Within r²SCAN, Ni3Sn-type Ni3In (under uniaxial strain of -2.4% in the [0001] direction, other dimensions fixed) is found to have a mean nearest-neighbour distance of 2.506 angstrom, a minimum first-shell coordination distance d_min of Ni of 2.471 angstrom and a maximum distance from Ni to its first-shell neighbors of 2.817 angstrom.
Within r²SCAN, β1-Cu3Al (Fm-3m, no. 225) ((110) plane strained biaxially by +1.5%, remaining dimensions unchanged) is found to have a mean nearest-neighbour distance of 2.517 angstrom, a minimum first-shell coordination distance d_min of Al of 2.518 angstrom and a maximum distance from Al to its first-shell neighbors of 2.542 angstrom.
Within GGA-PBEsol, pyrite PdSe2 (under uniaxial strain of +2% in the [010] direction, other dimensions fixed) is found to have a mean nearest-neighbour distance of 2.488 angstrom, a minimum first-shell coordination distance d_min of Pd of 2.579 angstrom and a maximum distance from Pd to its first-shell neighbors of 2.618 angstrom.
Within r²SCAN, SrRuSn3 (I4mm) (on the lattice of SrNiSn3) is found to have a mean nearest-neighbour distance of 2.725 angstrom and an average of the 5 shortest interatomic distances from the Ru site of 2.570 angstrom.
Within r²SCAN+rVV10, V2ZrS4Te2 (P-3m1, no. 164) (lattice fixed to that of Hf2ZrS4Te2) is found to have a mean nearest-neighbour distance of 2.549 angstrom and an average of the 3 shortest interatomic distances from the V site of 2.377 angstrom.
Ir3Ni2Cu (P3m1, no. 156) (lattice fixed to that of Co3Ni2Cu) was studied in GGA-PBEsol, where its mean nearest-neighbour distance equals 2.405 angstrom and its average of the 12 shortest interatomic distances from the Ir site equals 2.486 angstrom.
Pb3CdSe4 (Amm2, no. 38) (lattice fixed to that of Pb3CdS4) was studied in r²SCAN+rVV10, where its mean nearest-neighbour distance equals 2.772 angstrom and its average of the 5 shortest interatomic distances from the Se site equals 2.886 angstrom.
SiSn (P63mc) (+3% biaxial strain in the (0001) plane, other dimensions held) was studied in r²SCAN, where its mean nearest-neighbour distance equals 2.642 angstrom, its minimum first-shell coordination distance d_min of Si equals 2.642 angstrom and its maximum distance from Si to its first-shell neighbors equals 2.661 angstrom.